Simulation summary

compound, symmetry, system, functional, remark, result, observed
trigonal PtMoSe3Te, P3m1, "Bi-for-Te substitution (Bi_{Te}), site fraction 1/4", r2SCAN+rVV10, doubtful: it includes the strain energy of another functional's geometry, ΔE_sub 1.1 eV, -
tetragonal YTiSi(100) surface, P4/nmm, 10.1 Å thick film, DFT-PBE, -, E_surf 1.6 J/m^2, -
rhombohedral Mn2ZrSnO6, R3, -, DFT-PBE, not the ground state, enthalpy of formation -2.0 eV/atom, -
HfZrS2Te2, -, "P substituting for S (next to 2 Hf and 1 Zr) in a sheet, 1 in 12", optB88-vdW, "doubtful: the k-mesh, or the interpolation on it, may be too coarse", electron work function 5.2 eV, -
Pt, Fm-3m, "(001) surface, 3.9 Å film", DFT-PBEsol, -, E_surf 2.2 J/m^2, Pt (Fm-3m): mean surface energy = 2.28 J/m² (solid at melting point)
In2SeS, P63mc, "P substituting for S, 1 in 8", rVV10, "doubtful: the moment doesn't fit the electron count, so bands are partly filled on this k-mesh", M_tot per cell 0.556 μB; maximum spin magnetic moment on a single atom 0.088 μB, -
GeSe2, I-42d, "(110) surface, 15.0 Å film", hybrid DFT (HSE06), -, ionization energy 6.8 eV, -
orthorhombic Mo2Se3Te, Pmm2, -, PBE+D3(BJ), -, length of lattice vector a 3.333 Å; unit-cell parameter b 13.05 Å; lattice parameter c 5.763 Å, -
Ba4HfZrSn2O12, I4/mmm, -, DFT-PBE, doubtful, direction-averaged hole mass m_h (harmonic mean) 1.325 m_e, -
rhombohedral Sb2Se2Te, R3m, "two-dimensional crystal, 3 monolayers", PBE+D3(BJ), doubtful, electron affinity χ 5.3 eV, -
monoclinic TiNbC2, P2/m, -, DFT (r2SCAN), -, enthalpy of formation -0.9 eV/atom, -
orthorhombic MnZnTe2(001) surface, Pnnm, 8.3 Å thick film, DFT (LDA), -, E_surf 0.5 J/m^2, -
tetragonal MgZnO2, P4/mmm, -, PBE+D3, doubtful: it includes the strain energy of another functional's geometry, formation energy referenced to the Fm-3m phases of MgO and ZnO -1.780 meV per atom, -
monoclinic SnGe2Si9, Cm, -, DFT-PBE, -, direction-averaged hole mass m_h (harmonic mean) 0.195 m_e, -
monoclinic Mg2GeO2Se2, Cm, -, PBE0@PBE, -, computed electronic band gap 2.4 eV, -
WMoN2, P3m1, "neutral W vacancy (site 1 of 2), 32-atom cell", optB88-vdW, -, average DOS within approximately ±0.4 eV of the Fermi level 0.373 states/eV per atom, -
thortveitite-type In2Ge2O7, C2/m, -, DFT (r2SCAN), -, enthalpy of formation -1.8 eV/atom, -
trigonal SnSSe, P-3m1, "Bi-for-Se substitution (Bi_{Se}), 1 in every 8, with -0.8% equibiaxial strain parallel to (0001) in the ordered crystal's frame", PBE+D3(BJ), -, "length of lattice vector a 3.725 Å; lattice parameter c 12.09 Å; ⟨d_NN⟩ (dopant site, 3-fold coordination) 3.157 Å; ΔV_atom/V_atom 1.543 %", -
tetragonal LaCu2Ge2, I4/mmm, -, DFT-PBE, -, average DOS within approximately ±0.2 eV of the Fermi level 0.287 states/eV per atom, -
monoclinic ZrO2(001) surface, P21/c, 8.0 Å thick film, DFT-PBEsol, doubtful: it includes the strain energy of another functional's geometry, E_surf 1.4 J/m^2, "ZrO2 (monoclinic, P21/c): mean surface energy = 2.9 J/m² (surface enthalpy, hydrated surface, averaged over facets, calorimetry on nanoparticles)"
orthorhombic CaCdF4(100) surface, Pmmn, 5.8 Å thick film, PBE0@PBE, -, computed electronic band gap 6.5 eV, -
rhombohedral InGaZnO4, R3m, "neutral In vacancy defect (v_{In}), 28-atom simulation cell", DFT-PBE, -, computed largest E_g near the Fermi energy 1.542 eV; computed E_gap (HOMO-LUMO) 0.000 eV, undoped InGaZnO4 (phase not stated): band gap = 3.4 eV
tetragonal Zn2SSe, P-4m2, "neutral interstitial Zn (Zn_{i}), 32-site supercell, all Δμ = 0 relative to the elemental phases", DFT (r2SCAN), -, formation energy E_f 3.6 eV, -
C54 TiGe2(010) surface, -, 10.7 Å thick film, r2SCAN+rVV10, -, average DOS within approximately ±0.2 eV of the Fermi level 0.464 states/eV per atom, -